DFT results

When Pb2CaNAs (space group P4/mmm, tetragonal) is calculated with PBEsol, the calculated band gap is 0.00 eV.

When UCuGa (space group P63/mmc, hexagonal) is calculated with HSE06, the calculated band gap is 0.00 eV.

Experimentally, Ar (solid) at ambient pressure has a band gap of 14.2 eV (between occupied and unoccupied single-particle bands). When Ar (space group P63/mmc, hexagonal) (at 8 GPa) is calculated with B3PW91, the calculated band gap is 11.60 eV.

When TaHf7 (space group I4/mmm, tetragonal) (using the TaNb7 cell parameters) is calculated with HSE06, the calculated band gap is 0.00 eV.

In the lab, Ag (phase not stated) shows a band gap of 0 eV (a metal, no gap). We ran r2SCAN+SOC on Ag (space group R-3m) and found that its calculated band gap is 0.00 eV.

When Ru6Cd5P (space group Immm) (at 5 GPa) is calculated with PBEsol, the calculated band gap is 0.00 eV.

We ran r2SCAN+D3(BJ) on α-oxygen (O) (uniaxial strain ε = +2% along [010]) and found that its calculated band gap is 2.42 eV.

We ran HSE06 on FePt2Pd6 (space group C2/m) (+3% shear strain between [001] and [010]) and found that its calculated band gap is 0.00 eV.